Calculated properties

ordered In0.5Al0.5As0.25Sb0.75 (Pmm2, No. 25) by r2SCAN meta-GGA -> calculated density 4.941 g/cm3, mean nearest-neighbour distance 2.657 Å, lattice constant a 4.401 Å, lattice parameter b 4.424 Å, cell length c 12.49 Å, Al-site bond length averaged over the 4 nearest neighbours 2.641 Å
AgGa2PTe2 (I-4m2) by r2SCAN meta-GGA -> calculated density 5.502 g/cm3, mean nearest-neighbour distance 2.547 Å, lattice constant a 4.121 Å, cell length c 18.96 Å, P-site bond length averaged over the 4 nearest neighbours 2.428 Å